compound  symmetry  case  functional  r_min(N–Al), charge state q = 0 [Å]  r_min(N–Al), charge state q = -1 [Å]
GaAlSb2 (gallium aluminum antimonide)  #115  N_i defect, an ordered alloy  r²SCAN+rVV10  1.82  1.80